Crystal  Case  Functional  Remark  Highest filled level relative to the polar Pca21 film's (aligned at the anions) [eV]  Lowest empty level relative to the polar Pca21 film's (aligned at the anions) [eV]
tetragonal (P42/nmc) HfO2 with Gd on 12.5% of the cation sites and compensating vacancies on 3.12% of the O sites  clamped to the polar phase's (001) plane at 0% biaxial strain, in its own lowest orientation, one quasi-random Hf28Gd4O62 cell  HSE06 on r²SCAN+rVV10 geometries  not checked against measurements; the tetragonal cell is distorted, and is tetragonal only on average; 4f levels left out  -0.02  0.53